Simulation summary

β-Si3N4(0001) with 6.0 NH2 and 6.0 NH per nm², W atom (in C8H20N3W; bonded to 3 N, and to N of the surface) of the adsorbed product of the step N-W(NtBu)2(NMe2)* + NH3 → N-W(NtBu)2(NH2)* + HNMe2 (earlier: W(NtBu)2(NMe2)2 binds at N-H and loses NMe2 as HNMe2), coverage 0.67 per nm² by r2SCAN+rVV10 (remark: the product may have lower forms) => shortest W–N bond length 1.75 Å, largest bond length d(W–N) 1.96 Å, adsorbate–substrate bond distance d(W–N) 1.96 Å, height h above the top non-H atom of the adsorbate-free slab 1.9 Å